Simulation summary

Q: What does HSE06 ΔSCF on r2SCAN geometries give for a complex of an interstitial H atom and an interstitial H atom in ordered Hf0.5Zr0.5O2 in Pc (polar orthorhombic phase, Hf and Zr in alternate (001) planes, charge 0, atom: Zr with 7 O at 2.07 to 2.37 Å and 2 H at 2.08 to 2.30 Å, 2.1 Å from the defect) (remark: such values missed their lab check, which had only other elements)?
A: The EB(Zr 3d) − EB(Zr 3d, perfect crystal) is 0.09 eV.

Q: What does PBEsol ΔSCF on HSE06 geometries give for a Zr atom (bonded to 6 O at 2.01 to 2.48 Å; 4.8 Å into the amorphous Hf0.5Zr0.5O2 from the SiO2/Hf0.5Zr0.5O2 interface nearest the channel's upper face) in a stack of Hf0.5Zr0.5O2/SiO2 on Si(001) (remark: atoms' shifts narrowly missed their lab check; one small model of the interface; a final state kept from drawing electrons into an empty level)?
A: The Zr 3d chemical shift from the average binding energy in the bulk-like region of the amorphous Hf0.5Zr0.5O2 is 0.18 eV, the Zr 3d binding energy shift without final-state screening, measured from the average line inside the amorphous Hf0.5Zr0.5O2 is 0.17 eV and the Zr 3d final-state shift vs. the mean BE inside the a-Hf0.5Zr0.5O2 layer is 0.01 eV.